Simulation summary

- *IrCl(CO)3 → *Ir(CO)3 + *Cl on CH3*-precovered Ir(111), 5.8 CH3* nm⁻², surface cell area 1.03 nm²: rev-vdW-DF2 (remark: this method missed its lab check on clean surfaces' barriers; an adsorbed state may be short-lived; no saddle, as the path falls straight to the products) energy of the highest point on the proposed path relative to the adsorbed reactant 0.13 eV
- an extra Mo atom in amorphous SrTiO3, charge +4, Fermi level at mid-gap, mean over cells' lowest sites: PBEsol on r2SCAN geometries (remark: not checked against measurements; a learned potential made the glass; this method may prefer other sites) solution energy relative to bulk Mo -0.33 eV, solution energy relative to an isolated Mo atom -7.45 eV
- reaction BH3* + I* → BH2* + HI* on Mo(321) precovered with 6.3 I per nm², surface cell area 1.11 nm²: rev-vdW-DF2 (remark: this method missed its lab check on clean surfaces' barriers; an adsorbed state may be short-lived; the barrier may be too high, as the path starts above the reactants' lowest state; the layer rearranges into a higher form than its reference, and a lower one may exist) reverse activation barrier from the separately adsorbed products 0.92 eV
- anatase (TiO2), substitutional Cr on the Ti site, charge +2, spin 1, about Cs symmetry, nucleus: Cr with 6 O at 1.62 to 2.06 Å, part of the defect and with the most spin: HSE06 hybrid DFT (remark: transition-metal guests' couplings missed their lab check; a lower, rearranged state exists; the ground state is unsure; the orbital term is left out, and may be large) ⁵³Cr isotropic hyperfine parameter a 17.0 MHz, anisotropic hyperfine constant b of ⁵³Cr (A∥ = a + 2b) 14.1 MHz
- Ni3Sn4 intermetallic [No. 12]: r2SCAN meta-GGA (remark: not checked against measurements) spin-summed Fermi surface area 21.5 Å⁻², mean Fermi velocity vF 6.95 ×10⁵ m/s, DOS at EF 0.380 states/(eV atom)
- zinc oxide ZnO, substitutional Na on the Zn site neighboring an O monovacancy, charge 0, spin 1/2, about Cs symmetry, nucleus: O with 4 Zn at 1.93 to 2.01 Å, 3.24 Å from the atom with the most spin, mean of 2 alike: HSE06 hybrid DFT (remark: this charge is never the stable one) l = 1 component of the spin population in the atom's PAW sphere 0.022 electrons
- a rearranged form of fluorinated β-Ga2O3(010), with terminal F and bridging F, after replacing 2.2 O per nm² by 2 F each, 1.37 nm² cell: r2SCAN+rVV10 (remark: a rebuilt layer, which a real surface needn't reach) shift of the vacuum level from the unmodified surface, relative to the potential deep in the slab -0.18 eV
- uncharged aqueous species [Sb(C2H3O2)2(OH)(H2O)], seesaw, singlet, ligand bound by 2 carboxyl O; ligand, in any protonation state: acetate: B3LYP-D4/C-PCM with no outer waters shortest distance from Sb to a coordinated carboxyl O atom 2.104 Å, Sb–O(ligand carboxyl) bond length (max.) 2.131 Å, bond distance between antimony and the hydroxyl oxygen 1.995 Å, Sb–O(water) bond distance 2.569 Å
- reaction NiCp(NO)* → Ni(Cp)* + NO* on Ni-terminated δ-Ni2Si(100) (axes b < a < c) precovered with 3.8 Cl per nm², surface cell area 1.05 nm²: r2SCAN+rVV10//rev-vdW-DF2 (remark: the same calculation in rev-vdW-DF2 missed its lab check on clean surfaces' barriers; the layer rearranges into a higher form than its reference, and a lower one may exist; an adsorbate's ring lies on the surface, and has nearly left its metal) activation energy from the adsorbed reactant 0.63 eV
- diffusion of the pair of substitutional Si and a vacancy on Ti sites along the Σ5 (001) twist grain boundary in rock-salt TiN: RPBE (remark: not checked against measurements) barrier height for diffusive migration along [310] 2.14 eV, barrier height for diffusive migration along [-130] 2.14 eV, lowest activation energy for migration along the boundary minus that in the bulk -1.18 eV, migration barrier in the easiest direction minus the bulk's, plus the segregation energy -3.18 eV
- reaction Ti(CH3CH(CH3)O)2* → Ti(CH3CH(CH3)O)(CH3C(CH3)O)* + H* on Si/Ti-terminated C54-TiSi2(131) (axes a < b < c): harmonic transition-state theory on rev-vdW-DF2 (remark: this method missed its lab check on barriers; the barrier may be too low, as DFT didn't follow the whole path) log10 of the forward rate constant in s⁻¹ at 200 °C 4.1, log10 of the forward rate constant in s⁻¹ at 300 °C 5.6, log10 of the forward rate constant in s⁻¹ at 400 °C 6.6, log10 of the site-normalized backward rate constant in s⁻¹ at unit coverages, 300 °C 8.3
- bare InN(11-20), reaction In(CH3)3(g) → In(CH3)2* + CH3* (dissociative adsorption; In(CH3)2 goes to the N atom and CH3 to the In atom) at two bonded surface atoms (bare In and bare N), 1.40 nm² surface cell: r2SCAN+rVV10 zero-point correction to ΔE_rxn, from the separated reactants to the product 0.05 eV
- elementary step SiH3N(CH3)2* → SiH2N(CH3)2* + H* on the Si termination of TaSi2(10-12) at 7.9 nm⁻² Cl precoverage, surface cell area 1.53 nm²: optB88-vdW//rev-vdW-DF2 (remark: the same calculation in rev-vdW-DF2 missed its lab check on clean surfaces' barriers; the layer has a lower arrangement that the search missed; the surface itself rearranges; the layer rearranges into a higher form than its reference, and a lower one may exist; may include a further rebuilding of the surface; any barrier to entering the layer is left out) TS energy vs. gas-phase reactant -0.46 eV
- intermediate in the aqueous cleavage of the Si-C bond of SiF3-C2H5 (a cluster model of a low-k film, as made or after a plasma) by OH⁻, 3 further explicit waters, etchant at 1 mol/L, associative path; at this point: adduct: B3LYP-D4/C-PCM Si–C distance to the leaving group 1.875 Å, Si-O bond length (entering group) 1.691 Å, angle between the newly formed bond and the leaving-group bond 123 °
- hydroxylated α-cristobalite SiO2(101) with 4.9 single silanols per nm², reaction O-SiH2Me* + O3 → O-SiH2(OOOMe)* (oxidant's insertion; following O-H* + SiH3Me → O-SiH2Me* + H2; the grafted Si is bonded to one O of the surface), 1.63 nm² surface cell: transition-state theory on r2SCAN+rVV10 (remark: not checked against measurements; a lower path may exist; one determinant describes ozone poorly) log rate (base 10, s⁻¹ per free site) with the gas at 1 Torr as the initial state, at 100 °C -4.3, log rate (base 10, s⁻¹ per free site) with the gas at 1 Torr as the initial state, at 200 °C -3.0, log rate (base 10, s⁻¹ per free site) with the gas at 1 Torr as the initial state, at 300 °C -2.2, log rate (base 10, s⁻¹ per free site) with the gas at 1 Torr as the initial state, at 400 °C -1.6, log10 of the rate constant in s⁻¹ from the adsorbed state at 100 °C 2.1, log10 of the rate constant in s⁻¹ from the adsorbed state at 200 °C 4.0
- zinc-blende ZnSe [F-43m], Re on Zn's site: DD-RSH-CAM lowest stable charge state 0.00 e
- LaCl3 (10-10), reaction LaI2* + Cl* → La vacancy + LaClI2(g) at a top La atom (originally bonded to 8 Cl), 1.96 nm² surface cell: RPBE//r2SCAN+rVV10 (remark: not checked against measurements) desorption energy (E_des) of the etch product 2.22 eV
- TiAl intermetallic [No. 123], (110) surface, L1₀ structure, 16.9 Å slab relaxed in the 1×1 cell, cleavage plane between atomic layers separated by 1.41 Å, one face Al-terminated and the other Ti-terminated, on the Ti-terminated face, the Al atom lying 1.28 Å below the outermost atom: r2SCAN meta-GGA (remark: r2SCAN probably overstates the clean faces' magnetism) outward displacement from the ideal bulk position 0.00 Å, lateral atomic relaxation from the bulk-truncated position 0.00 Å, net Bader charge -0.85 e, shortest Al-Ti interatomic distance 2.783 Å, site-resolved magnetic moment 0.03 μB
- individual V atom on the (100) surface of Au: r2SCAN+rVV10 distance to the closest Au atom at the energetically most favorable site 2.62 Å, height above the topmost atom of the clean surface at the most stable adsorption site 1.53 Å, Bader charge at the most stable site 1.09 e, unsigned Hirshfeld spin moment of the adatom in its ground-state adsorption site 2.86 μB
- BP (F-43m) with Te on 3.12% of the P sites (1.3×10²¹ cm⁻³), periodic array of neutral dopants, at the undoped r2SCAN lattice, no spin-orbit coupling: HSE06 on r2SCAN geometries (remark: this method missed its lab check) height of the Fermi level above the valence band top 2.189 eV, m*e,opt 0.411 m_0, ħω_p 2.12 eV
- H-covered Ge(110), neutral Se atom on Ge's site, 1.36 nm² cell: r2SCAN+rVV10 (remark: this method missed its lab check) ΔE_seg from layer 6 to layer 3, negative when the atom prefers layer 3 0.03 eV, energy of the atom in the fourth layer relative to the sixth layer -0.01 eV
- c-BAs, substitutional Cl on the As site, charge state 0, 2 unpaired spins: r2SCAN + T-matrix (remark: not checked against measurements; leaves out scattering by the defect's spin or reorientation) lowest frequency of resonant phonon scattering, identified from phase shifts, sharp or broad 3.6 THz
- protonolysis reaction MoOCl4(g) + HBr(g) → MoOBrCl3(g) + HCl(g): ωB97X-D3(BJ) r(Mo–Cl) of the reacting bond in the first reactant 2.27 Å, first-reactant Mayer bond order for the Mo–Cl bond that undergoes reaction 1.09, net charge on the Mo atom in reactant 1 by Hirshfeld partitioning 0.82 e, reacting H-Br bond distance in reactant 2 1.42 Å, Mayer bond index for the H-Br bond that reacts in the second reactant 0.99
- CH3C(O)CHC(CH2)O adsorbed on Si-terminated IrSi(011) (axes b < a < c) precovered with 15.3 Si per nm², surface cell area 1.57 nm²: r2SCAN+rVV10//rev-vdW-DF2 (remark: the same calculation in rev-vdW-DF2 missed its lab check on clean surfaces; the surface itself rearranges; an adsorbed state may be short-lived; the layer is metastable) reaction energy to form it from the gases CH4, H2O and H2 4.01 eV, ΔΔE_ads vs. clean surface (positive = weaker binding) 0.27 eV